First-principles data

formula; symmetry; case; observed; theory; remark; calculated lowest direct band-gap energy E_dir [eV]
Ga₃AlP₃As; Amm2; -2.4% uniaxial strain parallel to [100]; -; PBE; -; 1.173
ScInAl₂N₄; Pm; biaxially strained by +1.5% in the (100) plane, cell otherwise fixed; -; GW (G0W0 from PBE); -; 3.159
ordered AlP₀.₅As₀.₅; R3m; biaxially strained by -1.2% in the (0001) plane; -; HSE06@PBE; -; 2.972
alpha-cesium tin iodide; -; +1.2% uniaxial strain parallel to [111]; -; r2SCAN; -; 0.512
NaYGe₂O₆; P4/mmm; external pressure of 16 GPa; -; HSE06@PBE; -; 4.640
Pb₃SnS₄; P4/mmm; biaxially strained by +0.8% in the (110) plane; -; PBE0; -; 0.404
zinc-blende indium phosphide; -; biaxially strained by -1% in the (001) plane; unstrained InP (F-43m): band gap 1.35 eV (300 K); GW (G0W0 from LDA); -; 1.292
titanium dioxide (TiO₂); P4₂/nmc; -; TiO2 (anatase, I41/amd): smallest direct gap 3.5 eV; r2SCAN; -; 3.093
germanium monosulfide (GeS); -; two-dimensional structure, -1.5% uniaxial strain along the shortest lattice vector; -; WC; -; 1.848
Sc₆InN₇; R-3m; -; -; revTPSS; -; 1.163
α-quartz germanium dioxide; -; -; band gap 6.6 eV (hexagonal, quartz type); HSEsol; -; 5.312
Hg2Cd2S3Se; P3m1; -1.5% biaxial strain in the (11-20) plane; -; r2SCAN; doubtful: the gap is so narrow that the bands may be crossed or inverted; 0.141
ordered W₀.₅Mo₀.₅Te₂; P-3m1; biaxially strained by -1.5% in the (0001) plane; -; HSE06@PBE; -; 1.597
ordered Zr₀.₇₅Ti₀.₂₅O₂; I-42m; biaxially strained by +1% in the (001) plane; -; PBE; -; 3.395
ordered MoTe₁.₅S₀.₅; -; two-dimensional structure, under an in-plane biaxial strain of +4.8%; -; HSE06@PBE; -; 1.095
copper tantalum telluride (Cu₃TaTe₄); P-43m; -; -; LDA+U; -; 1.664